We ran r2SCAN ΔSCF on r2SCAN+rVV10 geometries on an O atom (in C3NiO3; bonded to C) of the adsorbed product of the step Ni(CO)4 → Ni(CO)3* + CO* on bare W(110) (coverage 0.88 per nm²) (remark: not checked against measurements; the product may have lower forms) and found that its O 1s BE shift, initial-state part (adsorbate-free surface WF added, reference: O bonded to C in gas-phase Ni(CO)4) is -0.11 eV.